We ran r2SCAN on r2SCAN+rVV10 geometries on a surface O atom (bonded to 2 Hf, and to Ta of the adsorbate; 0.1 Å above the adsorbate-free surface's top heavy atom) beside reacted TaF5 (split into F4Ta (on Hf and O) and F (on Hf)) on clean m-HfO₂(1̄11) (θ = 0.76 nm⁻²) (remark: other products may be lower) and found that its Bader charge on O in the ground state is -1.21 e and its final-state Bader charge of O, including the core-hole charge is -0.74 e.